Calculated properties

Calculations on Sc2NiPd (P4/mmm, tetragonal) (m/n superlattice, m = 3, n = 3) with SevenNet-l3i5 (machine-learned potential) yield an energy of formation of -0.71 eV/atom.
With DFT-r2SCAN, we obtain for MoWB (P4/nbm, tetragonal) (m/n superlattice, m = 2, n = 2) an energy of formation of -0.30 eV/atom.
With DFT (LDA), we obtain for CrCu3 (Pm-3m, cubic) (remark: not the ground state; doubtful: it includes the strain energy of another functional's geometry) an energy of formation of 0.37 eV/atom.
With DFT-r2SCAN, we obtain for CsCl-type ruthenium monosilicide an energy of formation of -0.64 eV/atom. When RuSi (phase not stated) is measured, the formation enthalpy is -84.5 kJ/mol (298 K).
With DFT-PBEsol, we obtain for MgCo2Zn3SnSi (P3m1, trigonal) (m/n superlattice, m = 2, n = 2) an energy of formation of -0.12 eV/atom.
With PET-OMat-S (machine-learned potential), we obtain for Cu2GeTeSe2 (Cmc21, orthorhombic) an energy of formation of -0.19 eV/atom.
With DFT-PBEsol, we obtain for MnFe (Cmcm, orthorhombic) an energy of formation of 0.00 eV/atom.
Calculations on CuRuAl2 (P4/mmm) (1 + 1 superlattice) with DFT-HSE06 (remark: doubtful: it includes the strain energy of another functional's geometry) yield an energy of formation of -0.65 eV/atom.
With DFT-HSE06, we obtain for Hf6CN (P312, trigonal) (remark: doubtful: it includes the strain energy of another functional's geometry) an energy of formation of -0.78 eV/atom.
With PET-OMat-S (machine-learned potential), we obtain for CrWB8 (P2/m) (1 + 1 superlattice) an energy of formation of -0.17 eV/atom.
Calculations on ScAgCuGa (F-43m, cubic) with DFT-HSE06 yield an energy of formation of -0.34 eV/atom.
Calculations on Mg2Cd4AlGa (C2/m) (2 + 2 superlattice) with DFT-r2SCAN (remark: doubtful: it includes the strain energy of another functional's geometry) yield an energy of formation of 0.01 eV/atom.
Calculations on nickel digermanide (NiGe2) (Fm-3m, cubic) with DFT-HSE06 yield an energy of formation of -0.15 eV/atom.
Calculations on TiAlB4 (P6/mmm) (1 + 1 superlattice) with PET-MAD-S 1.6 (machine-learned potential) yield an energy of formation of -0.53 eV/atom.
With AM05, we obtain for CrV2C (Cmcm, orthorhombic) (remark: doubtful: it includes the strain energy of another functional's geometry) an energy of formation of -0.26 eV/atom.
With DFT (LDA), we obtain for TiMoSe2Te2 (P3m1, trigonal) (remark: doubtful: it includes the strain energy of another functional's geometry) an energy of formation of -0.62 eV/atom.
With DFT-PBEsol, we obtain for WCo4Cu (F-43m, cubic) an energy of formation of 0.07 eV/atom.
Calculations on Al2SnBi2 (I4/mmm, tetragonal) with vdW-DF-cx yield an energy of formation of 0.17 eV/atom.
With vdW-DF, we obtain for NbMoN2 (P63/mmc, hexagonal) an energy of formation of -0.97 eV/atom.
With SevenNet-0 (machine-learned potential), we obtain for LiCo2Si (Fm-3m, cubic) an energy of formation of -0.41 eV/atom.
With PET-OMAD-S (machine-learned potential), we obtain for BaSrPb4 (P21/m, monoclinic) (m/n superlattice, m = 2, n = 2) (remark: doubtful: it relaxed to a cell whose proportions differ from the given one's by over 8%) an energy of formation of -0.43 eV/atom.
Calculations on BiSbNb2O8 (Cm, monoclinic) (m/n superlattice, m = 1, n = 1) with DFT-r2SCAN yield an energy of formation of -2.31 eV/atom.
Calculations on Sc6In2CN (P4/mmm, tetragonal) (m/n superlattice, m = 2, n = 2) with MACE-MPA-0 (machine-learned potential) yield an energy of formation of -0.92 eV/atom.
With DFT-PBEsol, we obtain for Ta4MoWFe2 (P4/mmm) (2 + 2 superlattice) an energy of formation of -0.14 eV/atom.
Calculations on NbVCr4 (F-43m, cubic) (m/n superlattice, m = 1, n = 1) with DFT-PBEsol yield an energy of formation of 0.02 eV/atom.
Calculations on ScHBr2 (P63/mmc, hexagonal) with r2SCAN+D3(BJ) yield an energy of formation of -1.68 eV/atom.
Calculations on Hf6FeSe2 (P-62m) with r2SCAN+rVV10 yield an energy of formation of -0.60 eV/atom.
With RPA@r2SCAN, we obtain for ZrSeHBr (R3m, rhombohedral) an energy of formation of -1.30 eV/atom.
Calculations on UPt4Sn (F-43m, cubic) with DFT-PBEsol yield an energy of formation of -0.49 eV/atom.
Calculations on Ga2SnBi2 (I4/mmm, tetragonal) with DFT-r2SCAN yield an energy of formation of 0.20 eV/atom.
With DFT-r2SCAN, we obtain for Ag2SnAsP (P2/m, monoclinic) (m/n superlattice, m = 1, n = 1) an energy of formation of 0.13 eV/atom.
With DFT-HSE06, we obtain for LiCuAl2Se4 (I-4, tetragonal) an energy of formation of -1.03 eV/atom.